Computed values

Task: estimate the r²SCAN result for Zr4CN in Imma.
Answer: calculated band-gap energy 0.0 eV

Task: estimate the r²SCAN result for Cd2TeSe in I-42d.
Answer: ΔE_f -0.7 eV/atom

Task: estimate the r²SCAN result for Ge1 La1 Ni4 in Cmmm.
Answer: calculated band-gap energy 0.0 eV

Q: What does r²SCAN give for the (101) surface plane of Au5 Cu2 In1 in I4/mmm?
A: The surface formation energy is 0.9 J/m2.

Task: estimate the r2SCAN+U result for Ni8 O32 Rh15 V1 in Cm (remark: the magnetic order is undecided).
Answer: maximum local magnetic moment 1.64 Bohr magnetons, magnetization 0.11 T and lowest energy among non-FM spin configurations, referenced to FM -7 meV per magnetic atom

Task: estimate the r2SCAN+rVV10 result for pyrochlore Ho2Mn2O7.
Answer: splitting between the lowest and next conduction bands at the conduction band minimum 0.00 eV, smallest energy separation to the next band among states near the valence band maximum 0.00 eV, m_h* along the lightest direction 2.22 m_0, hole effective mass in the heaviest direction 2.22 m_0, magnitude of the exchange splitting of the valence band edge 0.14 eV and splitting between the top two valence bands at the VBM 0.00 eV

Q: What does r²SCAN give for B2 K3 Pt7 in R-3m?
A: The net spin moment is 0.0 μB/atom.

Task: estimate the r²SCAN result for a neutral missing copper atom in Cu3 Ga3 Se2 Te4 in C2 (Cu-rich conditions).
Answer: E_f 0.1 eV